First-principles data

WMoC in P2_1/c
functional: DFT (r2SCAN)
intensity reflection coefficient at 450 nm: 55 %
intensity reflection coefficient at 550 nm: 53 %
intensity reflection coefficient at 633 nm: 55 %
intensity reflection coefficient at 650 nm: 56 %